According to DD-RSH-CAM, a chlorine interstitial defect in LiNbO3-type TaLiO₃ (remark: a lower state may be missing; an unsure finite-size correction; the guest may have taken a host atom's site; this method missed its lab check) has a charge-state transition level (+3/+5) referenced to the VBM of 1.79 eV and a charge-state transition level (+3/+5) under the CBM of 4.83 eV.

At the hybrid DFT (HSE06) level, the arsenic-hydrogen pair (As_Ge–Hᵢ) in rutile GeO₂ (space group P4₂/mnm, tetragonal) (charge-state-specific ground-state geometry) (remark: the pair may not be bound; not checked against measurements) shows a charge-state transition level (0/+2) referenced to the VBM of 3.06 eV, a shift per unit pressure of the (+2/0) defect level measured from the valence band edge, ET − EV of 30 meV/GPa and a d(EC − ET)/dp, +2/0 level of 23 meV/GPa.

According to PBEsol on r2SCAN geometries, one additional In atom in an H-free amorphous SiOC network with 9% C (mean of per-cell minimum-energy sites) (remark: not checked against measurements; the glass is a bond-switching model; charge or spin leaves the guest in some cells) has a charge-state transition level (0/+1) referenced to the VBM of 3.65 eV.

At the HSE06 on r2SCAN geometries level, an interstitial Al solute atom in hydrogenated amorphous silicon carbonitride SiCN:H (21% H) (mean of per-cell minimum-energy sites) (remark: not checked against measurements; the glass is a bond-switching model; the guest binds to a flaw of the glass in some cells) shows a charge-state transition level (+1/+3) referenced to the VBM of 0.57 eV.

According to DD-RSH-CAM, rhodium at the zirconium position in monoclinic ZrO₂ (remark: less sure for a partly filled d or f shell; the carriers may be the host's own; a charge may not be stable) has a charge-state transition level (+1/+3) referenced to the VBM of 1.37 eV and a charge-state transition level (+1/+3) under the CBM of 4.92 eV.

At the dielectric-dependent range-separated hybrid r2SCAN level, substitutional SH on the Se site in a freestanding 2H-MoSe₂ monolayer (remark: such values missed their lab check) shows a charge-state transition level (0/+1) referenced to the VBM of 1.47 eV, a charge-state transition level (0/+1) under the CBM of 0.96 eV, a charge-state transition energy E(+1/0) on the absolute vacuum scale of -4.51 eV, a charge-state transition level (-1/0) referenced to the VBM of 2.30 eV, a charge-state transition level (-1/0) under the CBM of 0.14 eV and a charge-state transition energy E(0/-1) on the absolute vacuum scale of -3.69 eV.

At the rev-vdW-DF2 level, Al_S in free-standing monolayer 2H-MoS₂ (remark: such values missed their lab check) shows a charge-state transition level (0/+1) referenced to the VBM of 0.21 eV, a charge-state transition level (0/+1) under the CBM of 1.52 eV, a charge-state transition energy E(+1/0) on the absolute vacuum scale of -5.95 eV, a charge-state transition level (-1/0) referenced to the VBM of 1.16 eV, a charge-state transition level (-1/0) under the CBM of 0.57 eV and a charge-state transition energy E(0/-1) on the absolute vacuum scale of -5.00 eV.

At the G0W0@r2SCAN + r2SCAN relaxation energies level, B on O's site in HfZrO4 (space group Cmmm) (on the 4j site with 2 Hf + 1 Zr neighbours at a mean 2.10 Å) (remark: an unsure finite-size correction; the host's gap may be too narrow; not converged with the cell's size; not checked against measurements) shows a charge-state transition level (+3/+5) referenced to the VBM of 3.18 eV.